formula, space group, theory, computed minimum direct band gap [eV], computed Eg^SOC [eV], experiment
C₈H₁₀CdCl₂N₄, "Pc, monoclinic", hybrid DFT (HSE06), 4.93, 4.93, -
CuTa₂O₆, "Immm, orthorhombic", hybrid DFT (HSE06), 3.58, 3.35, CuTa2O6 (phase not stated): band gap = 2.4 eV